Calculated properties

diamond(111), with one H on each top C atom, after adsorbing 2.3 O per nm², surface area of 0.88 nm² per cell; r2SCAN+rVV10; mean Bader charge before modification of surface C bonded to 1 O of the added atoms 0.02 e; final-state mean Bader charge of surface carbon bonded to 1 added O 0.47 e; ⟨d(C–C)⟩ of the intact back bonds before modification for surface C bonded to 1 of the added O atoms 1.532 Å; average backbond length to C after the modification for surface C bound to 1 of the added O (intact backbonds only) 1.540 Å
initially clean GaAs(110) with 6.7 adsorbed HCl molecules per nm², surface area of 1.35 nm² per cell; r2SCAN+rVV10 (remark: a rebuilt layer, which a real surface needn't reach); mean Bader charge before modification of surface Ga bonded to 1 Cl of the added atoms 0.70 e; final-state mean Bader charge of surface gallium bonded to 1 added Cl 1.03 e; ⟨d(Ga–As)⟩ of the intact back bonds before modification for surface Ga bonded to 1 of the added Cl atoms 2.438 Å; mean bond distance from surface Ga carrying 1 added Cl to its back-bonded As neighbors, intact bonds, after modification 2.432 Å
germanium (111), monolayer hydrogen-terminated (one H per top Ge atom), after 2.4 H per nm² are replaced by chlorine, surface area of 1.25 nm² per cell; r2SCAN+rVV10; mean Bader charge before modification of surface Ge bonded to 1 Cl of the added atoms 0.31 e; final-state mean Bader charge of surface germanium bonded to 1 added Cl 0.46 e; ⟨d(Ge–Ge)⟩ of the intact back bonds before modification for surface Ge bonded to 1 of the added Cl atoms 2.438 Å; average backbond length to Ge after the modification for surface Ge bound to 1 of the added Cl (intact backbonds only) 2.441 Å
rearranged fluorinated m-HfO₂(1̄11) with surface F, after HF adsorption to a coverage of 6.1 nm⁻², surface area of 1.31 nm² per cell; r2SCAN+rVV10 (remark: a rebuilt layer, which a real surface needn't reach); ⟨q_Bader⟩ before modification, lifted surface Hf bonded to 3 added F 2.77 e; post-modification mean Bader charge, lifted surface Hf bonded to 3 added F 2.89 e
Ag(100) surface carrying 18.1 adsorbed fluorine atoms per nm², with no termination before adsorption, surface area of 1.33 nm² per cell; r2SCAN+rVV10 (remark: a rebuilt layer, which a real surface needn't reach); mean Bader charge before modification of surface Ag bonded to 3 F of the added atoms 0.01 e; final-state mean Bader charge of surface silver bonded to 3 added F 0.36 e; ⟨d(Ag–Ag)⟩ of the intact back bonds before modification for surface Ag bonded to 3 of the added F atoms 2.877 Å; average backbond length to Ag after the modification for surface Ag bound to 3 of the added F (intact backbonds only) 2.870 Å
HF-covered Si(111)-(2×2) adatom–rest-atom reconstruction (7.8 HF per nm², starting from the bare surface), surface area of 1.53 nm² per cell; r2SCAN+rVV10 (remark: a rebuilt layer, which a real surface needn't reach); ⟨q_Bader⟩ before modification, lifted surface Si bonded to 3 added F -0.13 e; Si–Si distance prior to modification, averaged over the intact back bonds of a lifted surface Si that ends up bound to 3 added F 2.403 Å; ⟨d_Si–Si⟩ of intact back bonds on the modified surface (lifted surface Si bearing 3 added F) 2.335 Å
a rearranged form of amorphous Si3N4 with NH2 and NH, after adsorbing 3.4 HF per nm², 1.16 nm² cell; r2SCAN+rVV10 (remark: a rebuilt layer, which a real surface needn't reach; one patch of a glass that a learned potential made; the starting surface has a lower form); ⟨q_Bader⟩ before modification, lifted surface Si bonded to 1 added F 3.19 e; post-modification mean Bader charge, lifted surface Si bonded to 1 added F 3.27 e; initial mean length of the Si–N back bonds that survive modification, for surface Si that ends up lifted and bonded to 1 added F 1.766 Å; mean d(Si–N) of intact back bonds after modification (lifted surface Si bearing 1 added F) 1.730 Å
initially bare Rh(100), after adsorbing 3.5 F per nm², 1.15 nm² cell; r2SCAN+rVV10 (remark: its electronic state is in doubt); mean Bader charge before modification of surface Rh bonded to 1 F of the added atoms -0.04 e; final-state mean Bader charge of surface rhodium bonded to 1 added F 0.24 e; ⟨d(Rh–Rh)⟩ of the intact back bonds before modification for surface Rh bonded to 1 of the added F atoms 2.650 Å; average backbond length to Rh after the modification for surface Rh bound to 1 of the added F (intact backbonds only) 2.676 Å
initially bare amorphous InGaZnO4, after adsorbing 7.7 HBr per nm², 1.16 nm² cell; r2SCAN+rVV10 (remark: a rebuilt layer, which a real surface needn't reach; one patch of a glass that a learned potential made); ⟨q_Bader⟩ before modification, lifted surface O bonded to 2 added H -1.22 e; post-modification mean Bader charge, lifted surface O bonded to 2 added H -1.23 e; initial mean length of the O–Zn back bonds that survive modification, for surface O that ends up lifted and bonded to 2 added H 1.905 Å; mean d(O–Zn) of intact back bonds after modification (lifted surface O bearing 2 added H) 2.079 Å
N-covered (0.6 per nm²) rearranged C54-TiSi₂(001), starting from the bare surface, surface area of 1.57 nm² per cell; r2SCAN+rVV10 (remark: a rebuilt layer, which a real surface needn't reach); mean Bader charge before modification of surface Ti bonded to 1 N of the added atoms 1.23 e; final-state mean Bader charge of surface titanium bonded to 1 added N 1.40 e; average bond length d_avg of unbroken back bonds to Si and Ti (pre-modification, surface Ti that bonds to 1 added N) 2.649 Å; post-modification mean length of intact back-bonds to Si and Ti at surface Ti sites with 1 added N 2.686 Å
initially clean Cu₂O(111) with 9.7 adsorbed HBr molecules per nm², surface area of 1.24 nm² per cell; r2SCAN+rVV10 (remark: a rebuilt layer, which a real surface needn't reach); ⟨q_Bader⟩ before modification, lifted surface O bonded to 2 added H -1.08 e; post-modification mean Bader charge, lifted surface O bonded to 2 added H -1.18 e
initially clean α-Al₂O₃(11̄02) surface after adsorption of 0.8 HBr molecules per nm², surface area of 1.22 nm² per cell; r2SCAN+rVV10; mean Bader charge before modification of surface Al bonded to 1 Br of the added atoms 2.58 e; final-state mean Bader charge of surface aluminum bonded to 1 added Br 2.57 e; ⟨d(Al–O)⟩ of the intact back bonds before modification for surface Al bonded to 1 of the added Br atoms 1.869 Å; mean bond distance from surface Al carrying 1 added Br to its back-bonded O neighbors, intact bonds, after modification 1.978 Å
I-substituted H/4H-SiC(0001) (one H atop each outermost Si, 12.2 H per nm² replaced), surface area of 0.98 nm² per cell; r2SCAN+rVV10 (remark: a rebuilt layer, which a real surface needn't reach; on the hexagonally stacked one of this polytype's two terraces); ⟨q_Bader⟩ before modification, lifted surface Si bonded to 3 added I 2.87 e; post-modification mean Bader charge, lifted surface Si bonded to 3 added I 0.44 e
initially clean MgO(100) with 11.4 adsorbed HBr molecules per nm², surface area of 1.41 nm² per cell; r2SCAN+rVV10 (remark: a rebuilt layer, which a real surface needn't reach); ⟨q_Bader⟩ before modification, lifted surface Mg bonded to 5 added Br 1.74 e; post-modification mean Bader charge, lifted surface Mg bonded to 5 added Br 1.71 e
initially bare rutile SnO2(110), after adsorbing 1.6 HF per nm², 1.29 nm² cell; r2SCAN+rVV10 (remark: sensitive to the slab's thickness); mean Bader charge before modification of surface O bonded to 1 H of the added atoms -1.22 e; final-state mean Bader charge of surface oxygen bonded to 1 added H -1.26 e; ⟨d(O–Sn)⟩ of the intact back bonds before modification for surface O bonded to 1 of the added H atoms 1.978 Å; mean bond distance from surface O carrying 1 added H to its back-bonded Sn neighbors, intact bonds, after modification 2.110 Å
W(100) surface carrying 20.0 adsorbed fluorine atoms per nm², with no termination before adsorption, surface area of 0.80 nm² per cell; r2SCAN+rVV10 (remark: a rebuilt layer, which a real surface needn't reach; r2SCAN+rVV10's magnetism here may be an artefact); mean Bader charge before modification of surface W bonded to 3 F of the added atoms -0.11 e; final-state mean Bader charge of surface tungsten bonded to 3 added F 0.94 e; ⟨d(W–W)⟩ of the intact back bonds before modification for surface W bonded to 3 of the added F atoms 2.725 Å; average backbond length to W after the modification for surface W bound to 3 of the added F (intact backbonds only) 2.845 Å